InGaZnO4 (amorphous, low density, 4.75 g/cm³), Ga atom (with a share of the trapped electrons; neighbours O at 1.89, 1.90 and 2.03 Å; nearest metal In at 2.71 Å; 2.91 Å from the defect) at an O vacancy holding one H (charge -1; as H on metal; the missing O was bonded to 2 Ga and 1 Zn; nearest metals Zn at 1.7 Å, Ga at 1.7 Å, Ga at 2.9 Å, Ga at 3.5 Å and In at 3.8 Å) by LAK on r2SCAN geometries (remark: such values missed their lab check; a learned potential made the glass; metals trap two of the electrons, and in HSE06 such forms are almost never as stable as charge +1; the sign means little, as η is near 1) => nuclear quadrupole coupling constant C_Q of ⁷¹Ga 18.5 MHz, asymmetry ηQ of the quadrupole coupling tensor 0.98